Calculations on the reaction O-H* + O-B(OEt)2* → (O)2B(OEt)* + EtOH (later ligand exchange; following O-H* + B(OEt)3 → O-B(OEt)2* + EtOH; the grafted B is bonded to one O of the surface) on amorphous SiO2 with 4.1 OH per nm² (1.45 nm² cell) with HSE06-D3(BJ)//r2SCAN+rVV10 with a ωB97M-V cluster correction (remark: r2SCAN+rVV10 missed its lab check on barriers; one patch of a glass that a learned potential made) yield an activation barrier of 1.10 eV, a reverse barrier (from the adsorbed products) of 0.46 eV and an overall barrier (largest rise from any state to a later one, desorption included) of 1.10 eV.